{"compound": "SiBr₃ (disilicon hexabromide)", "space_group": "R3̄, no. 148", "method": "PBEsol+D3", "lowest optical phonon at the zone centre (negative if imaginary) [cm⁻¹]": 33.78}